{"compound": "bare Co(0001)", "system": "surface Co atom (bonded to 9 Co, and to N of the adsorbate; 0.2 Å above the adsorbate-free surface's top heavy atom; one of 2 alike) beside the adsorbed product of the step SiH3(NiPr2) → SiH3* + NiPr2*, coverage 1.19 per nm²", "method": "r2SCAN ΔSCF on r2SCAN+rVV10 geometries", "remark": "its lab check passed, but had no case like this; the product may have lower forms; about the mean of a spin-split line", "Co 2p3/2 CLS relative to the substrate component [eV]": -0.03, "initial-state contribution to the Co 2p3/2 core-level shift relative to the substrate peak [eV]": -0.05, "final-state (screening) contribution to the Co 2p3/2 binding energy shift from the substrate line [eV]": 0.02}